Simulation summary

r2SCAN+rVV10 gives polar Pca2₁ HfO2 containing In on 6.25% of cation sites together with compensating O-site vacancies on 1.56% of O sites (coherent with the (111) plane of the polar phase at -2% biaxial strain, in its own most stable orientation, one SQS supercell (Hf30In2O63)) an effective coordination number (ECN) of In of 6.2, an average first-shell bond length of In of 2.168 Å, an effective coordination number (ECN) of Hf of 6.7, an average first-shell bond length of Hf of 2.116 Å, an effective coordination number (ECN) of O of 3.4 and an average first-shell bond length of O of 2.117 Å.